Crystal & Case & Method & Remark & Result \\
\hline
F on O's site in amorphous Ga-Zn oxide (Ga:Zn = 1:1) & charge -1, as a fluoride ion, with two electrons trapped near it, with F bonded to Ga at 1.86 Å, Ga at 1.93 Å & r²SCAN & a learned potential made the glass & ω_max of the defect (harmonic, host fixed) 502 cm^-1; AIM charge q(F) of that atom -0.79 e \\
the reaction cyclo[C(C(CH2)2)CCHC(CH3)CHCH]* → cyclo[C(C(CH)(CH2))CCHC(CH3)CHCH]* + H* on Ru(10-15) & - & harmonic transition-state theory on optB88-vdW//rev-vdW-DF2 & the same calculation in rev-vdW-DF2 missed its lab check on barriers & log10 k_f(200 °C) in s⁻¹ 9.2; log10 k_f(300 °C) in s⁻¹ 10.0; log10 k_f(400 °C) in s⁻¹ 10.5; log10 of the backward rate constant in site⁻¹ s⁻¹ at 300 °C and unit coverages 5.7 \\